DFT results

Q: What does hybrid DFT (HSE06) give for a F-for-O substitution (FO) in NaYO₂ (sodium yttrium oxide) (R3̄m)?
A: The acceptor transition level of the defect above the valence band maximum (HSE06) is 6.01 eV.

Task: estimate the hybrid DFT (HSE06) result for a Ca-for-Li substitution (CaLi) in H3 Li1 Mg1 (R3c).
Answer: acceptor transition level of the defect above the valence band maximum (HSE06) 5.14 eV